Computed values

According to r²SCAN, W replacing Si at the coincidence heterointerface of the tetragonal polymorph of MoSi$_{2}$, (110) face, and the Ti-terminated (111) face of TiN (areal solute density 1/0.71 nm⁻², commensurate 4:9 surface cells, θ = 0.1°, ε(TiN) = 0.9%, 0.6%) (remark: not checked against measurements; an idealized interface, with no sites tried inside the TiN; the conductor would break within itself first) has an impurity segregation energy to the cleaved TiN face from substitutional solution in bulk MoSi$_{2}$ (negative favours segregation) of 0.29 eV.